Task: estimate the GGA-PBEsol result for the (010) AgCo2Cu surface in Cm (3.9 Å thick film).
Answer: WF 4.5 eV